DFT results

Formula	Symmetry	Method	Result
Ag2Au5InZn2	P4/mbm	r²SCAN	average Bader charge of Ag 0.17 e; average Bader charge of Au -0.45 e; average Bader charge of Zn 0.53 e; average Bader charge of In 0.82 e
CuTaZn2	P4/mmm	r²SCAN	stiffness matrix element C11 259 GPa; stiffness matrix element C12 92.7 GPa; stiffness matrix element C13 126 GPa; stiffness matrix element C33 180 GPa; stiffness matrix element C44 116 GPa; stiffness matrix element C66 48.4 GPa
Pd2SiZn	Cmcm	r²SCAN	bulk resistivity times mean free path along the axis where the product is largest 22.7 ×10⁻¹⁶ Ω m²
GdLuCu2O2Te2	P4mm	r²SCAN	hole effective mass in the ab plane 0.37 m0; hole mass parallel to the c-axis 2.4 m0
CrKSSe	R3m	r²SCAN	formation enthalpy -1.19 eV/atom
La5Pd2Pt5	C2/m	r²SCAN	dip position in the reflection spectrum 450 nm; R at the reflectance dip 43 %
Mn2PtAuSb2	R3m	r²SCAN + spin-orbit coupling	magnetocrystalline anisotropy energy per unit volume 0.15 MJ/m³; magnetic anisotropy energy (MAE) 0.058 meV per magnetic atom; spin-only magnetisation 0.84 T
FeNb6P2	P-62m	r²SCAN	average volume per atom 15.8 Å³/atom